Within ωB97M-V//PBE0-D3(BJ), the gas-phase reaction SeCl(OEt) → SeCl + OEt (remark: not checked against measurements) is found to have a DH_298 (bond dissociation enthalpy) of 223.4 kJ/mol, a Gibbs free energy change of the reaction at 298 K and 1 bar of 174 kJ/mol, a Gibbs free energy change of the reaction at 500 K and 1 bar of 140 kJ/mol and a Gibbs free energy change of the reaction at 700 K and 1 bar of 105 kJ/mol.